Task: estimate the r²SCAN result for an O atom (bonded to 1 In and 2 Ga; 2.71 Å from the defect) at an O vacancy holding one H (charge -1; as H on metal; the missing O was bonded to 1 In and 2 Ga; nearest metals In at 1.5 Å, Ga at 2.1 Å, Ga at 2.1 Å, In at 3.2 Å and Ga at 3.4 Å) in a-InGaO (In:Ga = 2:1) (remark: such values missed their lab check; a learned potential made the glass; the structure isn't a minimum in HSE06; it may ionize in a larger cell; metals trap two of the electrons, and in HSE06 such forms are almost never as stable as charge +1).
Answer: NQCC C_Q for ¹⁷O -4.42 MHz and η (EFG) 0.86

Q: What does r²SCAN give for an O atom (bonded to 2 In and 1 Ga at 1.86 to 2.10 Å) in a-InGaO (In:Ga = 1:2) (defect-free, quenched sample 3) (remark: such values missed their lab check; a learned potential made the glass)?
A: The NQCC C_Q for ¹⁷O is 6.11 MHz and the η (EFG) is 0.66.